Crystal & Symmetry & Functional & Bulk modulus B [GPa] \\
\hline
Cd$_{8}$SbAsP$_{2}$I$_{4}$ & P1, No. 1 & r²SCAN+rVV10 & 31 \\
Nb$_{3}$Hf$_{3}$Sb$_{2}$ & R32, No. 155 & r²SCAN+rVV10 & 149 \\
Ag3AuGa4Te8 & P1 & r²SCAN+rVV10 & 51 \\
Ga$_{2}$Si$_{3}$Se$_{2}$ & P-3m1, No. 164 & r²SCAN+rVV10 & 43 \\